DFT results

- FeMnGdSi2 [I-4m2, tetragonal]: r2SCAN average volume per atom 16.2 Å³/atom
- Fr2TlBr4 [I4/mmm]: r2SCAN+rVV10 average volume per atom 42.2 Å³/atom
- Ba2SeS [Pmmn, orthorhombic]: r2SCAN+rVV10 average volume per atom 34.3 Å³/atom
- TiMoIr6 [P-6m2]: r2SCAN average volume per atom 14.3 Å³/atom